Computed values

- BaV2O6·H2O [P2_12_12_1]: PBE0 volume 14.0 Å³ per atom